NbPtSi on 6H-SiC(000-1)
functional: r2SCAN meta-GGA
γ_int: 1.89 J/m2

V/InGaP2(110) Schottky contact
functional: r2SCAN meta-GGA
γ_int: -0.29 J/m2